DFT results

Au2 I4 K1 Tl1 in I222 by GAM (remark: doubtful) => average electron effective mass 0.82 m₀
Ce2 In2 La1 in Imm2, uniaxial strain ∥ [100]: +0.8% by DFT-r2SCAN => electronic DOS in a window of about ±0.2 eV centered on the Fermi energy 1.115 states/eV per atom, electron spin polarization in an energy window around EF 49.80 %, highest spin magnetic moment among all atomic sites 0.931 μB
K1 O3 Ru1 in P21/m by DFT-r2SCAN => V/N 14.3 Å³/atom
Fe3 Ga1 Tl2 in P4/mmm by MACE-MPA-0 (machine-learned potential) => compression modulus 65 GPa
Al1 Bi3 Ga3 P1 in Pmm2 by DFT (LDA) => formation energy from the elements -0.05 eV per atom
δ-HfN, uniaxially strained by +2.4% along [111], zero transverse strain by DFT-HSE06 => electronic DOS in a window of about ±0.2 eV centered on the Fermi energy 0.269 states/eV per atom, mean magnitude of the group velocity on the Fermi surface 12.04 10⁵ m/s, strain energy 9.287 meV/atom, applied uniaxial stress (σ > 0 for tension) 10.31 GPa
Cd2 S3 Se2 Zn3 in R3m by Stillinger-Weber (force field) (remark: without LO-TO splitting) => ω_max(Γ) 431 1/cm
C1 Cr2 in Fddd, -1.5% (001) biaxial strain by DFT-r2SCAN => V/N 8.6 Å³/atom